Calculated properties

When interstitial H at the Σ5 (310)[001] symmetric tilt grain boundary in CsCl-type RuAl (3.55 solute atoms per nm²) is calculated with r2SCAN + Landauer transport (remark: this method missed its lab check on pure metals' clean boundaries; may not be converged), the impurity-induced excess boundary resistance (resistance × area) is -0.27 fΩ m², the RA is 2.12 fΩ m², the electron reflection coefficient R (mean) is 73.4 % and the area-normalized Landauer conductance is 0.3467 ×10¹⁵ S/m².

When Ag at the [1-10]-tilt Σ11 (332) symmetric grain boundary in fcc Cu (substitutional at Cu site, 0.83 solute atoms/nm²) is calculated with PBEsol + Landauer transport (remark: the same calculation in r2SCAN missed its lab check on pure metals' clean boundaries; may not be converged), the impurity-induced excess boundary resistance (resistance × area) is 0.003 fΩ m², the RA is 0.185 fΩ m², the electron reflection coefficient R (mean) is 17.2 % and the area-normalized Landauer conductance is 0.9294 ×10¹⁵ S/m².

When fluorine at a Σ5 (001) twist grain boundary in face-centered cubic rhodium (substitutional at Rh site, 1.38 solute atoms/nm²) is calculated with LAK + Landauer transport (remark: the same calculation in r2SCAN missed its lab check on pure metals' clean boundaries; may not be converged), the impurity-induced excess boundary resistance (resistance × area) is 0.040 fΩ m², the RA is 0.415 fΩ m², the electron reflection coefficient R (mean) is 49.9 % and the area-normalized Landauer conductance is 1.203 ×10¹⁵ S/m².

When H solute at the (11-21)[1-100] STGB in hcp Ru (interstitial, 2.39 solute atoms/nm²) is calculated with PBEsol + Landauer transport (remark: the same calculation in r2SCAN missed its lab check on pure metals' clean boundaries; the solute hardly binds there; the solute's site lies off the boundary plane), the impurity-induced excess boundary resistance (resistance × area) is 0.025 fΩ m², the RA is 0.423 fΩ m², the electron reflection coefficient R (mean) is 39.8 % and the area-normalized Landauer conductance is 0.9401 ×10¹⁵ S/m².

We ran PBEsol + Landauer transport on a Σ5 (001) twist bicrystal of bcc Mo with P at the interface (substitutional at Mo site, 1.01 solute atoms/nm²) (remark: the same calculation in r2SCAN missed its lab check on pure metals' clean boundaries; may not be converged) and found that its impurity-induced excess boundary resistance (resistance × area) is 0 fΩ m², its RA is 1.07 fΩ m², its electron reflection coefficient R (mean) is 57.7 % and its area-normalized Landauer conductance is 0.5382 ×10¹⁵ S/m².

We ran LAK + Landauer transport on F at the asymmetric 61.9° grain boundary (1 -5 5)/(-7 -1 1) (Σ17) in fluorite CoSi2 (lowest-energy solute arrangement identified, 3.96 per nm²) (remark: the same calculation in r2SCAN missed its lab check on pure metals' clean boundaries; the solute changed the boundary's structure; a lower structure may exist; may not be converged) and found that its impurity-induced excess boundary resistance (resistance × area) is 0.54 fΩ m², its RA is 3.63 fΩ m², its 1 − T̄ for electrons incident from the (1 -5 5) grain (T̄ = mean transmission probability) is 74.3 %, its 1 − T̄ for electrons incident from the (-7 -1 1) grain (T̄ = mean transmission probability) is 74.0 % and its area-normalized Landauer conductance is 0.2042 ×10¹⁵ S/m².

When the asymmetric Σ27 35.4° (1 -4 1)/(-11 -4 5) GB in CsCl-type NiAl with Ni on Al sites (antisite coverage 7.66 atoms/nm², most stable arrangement identified) is calculated with LAK + Landauer transport (remark: the same calculation in r2SCAN missed its lab check on pure metals' clean boundaries; includes any change in the boundary's own structure; may depend on the cell's size), the impurity-induced excess boundary resistance (resistance × area) is 0.26 fΩ m².

When Mg substituting for Al at the Σ5 (210)[001] symmetric tilt grain boundary in L12 Al₃Sc (2.68 solutes per nm² of boundary) is calculated with PBEsol + Landauer transport (remark: the same calculation in r2SCAN missed its lab check on pure metals' clean boundaries; may not be converged), the impurity-induced excess boundary resistance (resistance × area) is 0.26 fΩ m², the RA is 1.74 fΩ m², the electron reflection coefficient R (mean) is 50.2 % and the area-normalized Landauer conductance is 0.2881 ×10¹⁵ S/m².